DFT results

[r²SCAN] tetragonal ZnHgMg2S4 (space group I-42m): bulk over shear modulus = 2.87, longitudinal sound speed = 4.78 km/s, transverse sound speed = 2.33 km/s, mean sound speed = 2.62 km/s, Debye temperature = 276 K, minimum lattice thermal conductivity = 0.66 W/(m K)
[r²SCAN] monoclinic Mn8Nb3Ti (space group Cm): elastic constant (C44) = 87.0 GPa, elastic constant (C55) = 86.6 GPa, elastic constant (C66) = 96.5 GPa, elastic constant (C15) = 3.9 GPa, elastic constant (C25) = 2.6 GPa, elastic constant (C35) = -0.7 GPa
[r2SCAN+rVV10] triclinic C19H12ClN3O (space group P-1): volume = 9.8 Å³ per atom
[r²SCAN] tetragonal Ni2CaP2 (space group P4/nmm): shear modulus = 56.0 GPa, Young's modulus = 146 GPa, Poisson ratio = 0.31, density = 5.09 g/cm³, hydrostatic bulk modulus = 125 GPa, universal anisotropy index = 0.13
[r2SCAN+rVV10] tetragonal CsAtF (space group I4/mmm): distance to the next valence band = 0.88 eV
[r2SCAN+rVV10] triclinic C9H12N2O7S (space group P-1): formation energy = -0.57 eV per atom
[r2SCAN+rVV10] monoclinic SnAgBaTe3 (space group P21/m): resistivity times mean free path along worst axis = 107 ×10⁻¹⁶ Ω m²
[r²SCAN] orthorhombic Be5Ni6B (space group Cmmm): magnetisation = 0.14 T, spin polarisation at Fermi level = 13 %
[r2SCAN+U] monoclinic UCaSi2O7 (space group C2): formation energy = -3.36 eV per atom
[r²SCAN] tetragonal InPt4Ca2Sb3 (space group P-4m2): colour CIELAB (L*) = 76, colour CIELAB (a*) = -3, colour CIELAB (b*) = 16, colour CIELAB (C*) = 16
[r²SCAN] monoclinic Al6Zn2Mg (space group C2/m): plasma frequency = 9.58 eV, rms Fermi velocity = 12.4 ×10⁵ m/s, resistivity times mean free path = 7.06 ×10⁻¹⁶ Ω m², lowest plasma frequency = 8.84 eV, highest plasma frequency = 10.21 eV, resistivity times mean free path along best axis = 6.25 ×10⁻¹⁶ Ω m²
[r²SCAN] orthorhombic RhY6S4 (space group Cmcm): states at the Fermi level per eV per atom of its element (Y 4d) = 0.59, states at the Fermi level per eV per atom of its element (Rh 4d) = 0.32, states at the Fermi level per eV per atom of its element (S 3p) = 0.065